First-principles data

- tetragonal SrYSe2F(100) surface (space group P4/nmm), 8.1 Å thick layer: r2SCAN+D3(BJ)-ATM electron affinity 3.5 eV
- rhombohedral MgHgZn2S4(11-20) surface (space group R3m), 9.8 Å thick layer: HSEsol electron affinity 3.7 eV
- orthorhombic Ag2SiSeTe2(010) surface (space group Cmc21), 7.4 Å thick layer: HISS electron affinity 3.8 eV
- GeP (space group R-3m), sheet, 3 layers: HISS electron affinity 4.5 eV